Simulation summary

Within DFT-PBEsol, Ni2PtFe2 in Cm, monoclinic (+3% biaxial strain in the (001) plane) is found to have a magnetic moment of 1.4 μ_B/atom.
Within PBE+U, CrLi2Na3O4 in Pmn21, orthorhombic is found to have a magnetic moment of 0.3 μ_B/atom.
Within DFT-PBEsol, cubic Rh2CuO4 (+1.5% uniaxial strain along [110], other dimensions held) is found to have a magnetic moment of 0.1 μ_B/atom.
Ga2Co3Fe3C in P4mm, tetragonal (+1% biaxial strain in the (001) plane, other dimensions held) was studied in DFT-PBE, where its magnetic moment equals 0.8 μ_B/atom.